DFT results

[B2GP-PLYP-D3(BJ)//ωB97X-D3(BJ)] gas-phase DEA reaction P(O)H2 + e⁻ → P(O)H + H⁻ (remark: not checked against measurements): thermochemical onset at 0 K = 1.53 eV
[PBE0-D3(BJ)//ωB97X-D3(BJ)] the gas-phase dissociative electron attachment e⁻ + WCp(CO)2(NO) → WCp(CO)2 + NO⁻ (remark: not checked against measurements; a ground state's spin is unsure): thermochemical onset at 0 K = 3.94 eV